Simulation summary

Compound & Case & Method & Remark & C 1s binding energy (referenced to the vacuum level of the adsorbate-free surface, calibrated to one measured line) [eV] \\
\hline
amorphous SiO2 with 4.1 Si-CH3 per nm² & C atom (in a molecule with no bond to the surface; bonded to O and 2 C; one of 2 alike) of intact adsorbed hexafluoroacetylacetone (enol), coverage 0.69 per nm² & PBEsol ΔSCF on r2SCAN+rVV10 geometries & its lab check passed, but had no case like this; one small patch, and a learned potential made the glass; at best metastable, as a reacted form is lower & 292.93 \\